Calculated properties

1. Ir(111) slab with a p(2×2) array of O adatoms in threefold fcc positions (¼ monolayer), C atom (in C9H15Pt; bonded to 3 H and Pt; 5.4 Å above the adsorbate-free surface's top heavy atom) of the adsorbed product of the step Pt(MeCp)Me3 → C9H15Pt* + H* (Pt(MeCp)Me3 dissociates at a C-H bond of the ring's methyl), coverage 0.98 × 10¹⁴ cm⁻²: RPBE ΔSCF on r2SCAN+rVV10 geometries (remark: not checked against measurements; the product may have lower forms; a charge-transfer final state, so the main line may lie higher) C 1s BE shift (adsorbate-free surface WF added, ref. C bonded to 3 H and Pt in MeCpPtMe3 gas) 0.32 eV
2. clean Ru(0001), C atom (in C2H5S; bonded to 2 H, C and S) of the adsorbed product of the step EtSH → SEt* + H* (EtSH dissociates at a bond to H), coverage 0.99 × 10¹⁴ cm⁻²: r2SCAN ΔSCF on r2SCAN+rVV10 geometries (remark: not checked against measurements; the product may have lower forms) core-level C 1s binding-energy shift (relative to C bonded to 2 H, C and S in gaseous EtSH, after adding the adsorbate-free surface's work function) -1.56 eV, initial-state part of the C 1s shift (relative to C bonded to 2 H, C and S in gaseous EtSH, after adding the adsorbate-free surface's work function) 1.30 eV, final-state (screening) part of the C 1s shift (relative to C bonded to 2 H, C and S in gaseous EtSH, after adding the adsorbate-free surface's work function) -2.86 eV
3. clean W(110), C atom (bonded to O, and to 4 W of the surface) of intact adsorbed CO, coverage 0.88 × 10¹⁴ cm⁻²: PBEsol ΔSCF on r2SCAN+rVV10 geometries (remark: not checked against measurements) C 1s binding energy shift relative to C bonded to O in gas-phase CO (work function of the adsorbate-free surface added) -6.57 eV
4. bare β-Si3N4(0001), C atom (bonded to H and 2 C, and to Si of the surface) of intact adsorbed acetylacetone (enol), coverage 0.67 per nm²: r2SCAN ΔSCF on r2SCAN+rVV10 geometries (remark: not checked against measurements; the surface is metastable, as it has a lower form; at best metastable, as a reacted form is lower) chemical shift ΔE<sub>b</sub> of the C 1s photoelectron line, taking C attached to H and 2 other C in gaseous acetylacetone as zero 0.78 eV, initial-state part of the C 1s shift (relative to C bonded to H and 2 C in gaseous Hacac) 2.22 eV, final-state (screening) part of the C 1s shift (relative to C bonded to H and 2 C in gaseous Hacac) -1.44 eV